bare Cu(100) surface, reaction CoCp(CO)2 → Co(C5H5)(CO)* + CO* (dissociative adsorption), in-plane supercell area 1.01 nm² / r2SCAN+rVV10 (remark: a structure isn't fully relaxed) / qB(reacting Co, TS) 0.53 e / qB(reacting C, TS) 0.80 e